Compound; Symmetry; Method; Result
Ni4GaAs; #31; r2SCAN; "shear modulus 42.6 GPa; Young's modulus 118 GPa"
VCoRh; #107; r2SCAN; "density 9.24 g/cm³; cohesive energy 5.15 eV/atom; states at Fermi level 0.746 per eV per atom"